{"formula": "sudburyite (PdSb)", "xc": "DFT-PBEsol", "density of states N(E) averaged over approximately E_F ± 0.2 eV [states/eV per atom]": 0.429, "mean magnitude of the group velocity on the Fermi surface [10⁵ m/s]": 8.230}
{"formula": "wurtzite AlP", "sg": "P6_3mc, hexagonal", "case": "(10-10) slab, 13.5 Å film", "xc": "DFT-r2SCAN", "ionization potential [eV]": 5.94}
{"formula": "COTi2", "sg": "R-3m, rhombohedral", "case": "v(Ti) (q = 0) defect, 28-atom cell", "xc": "DFT-PBEsol", "avg. 1NN radial relaxation around the defect (+ outward, − inward) [Å]": 0.082, "maximum host-atom displacement [Å]": 0.124}
{"formula": "Mo", "sg": "Im-3m, cubic", "case": "(111) slab, 6.3 Å film", "xc": "DFT-PBEsol", "mean nearest-neighbor separation [Å]": 2.595, "height difference between the highest and lowest nuclei in the film [Å]": 5.020, "minimum interatomic distance [Å]": 2.510}